GGA-PBE predicts that TiNbO4 in Pmn2_1, orthorhombic (remark: doubtful) has a density of states within about 0.4 eV of the Fermi level of 0.463 states/eV per atom. GGA-PBE predicts that ZnSiO3 in R32, rhombohedral (-1% equibiaxial strain in (0001)) has an energy relative to the unstrained cell of 3.083 meV/atom and a mean in-plane stress, positive in tension of -5.051 GPa.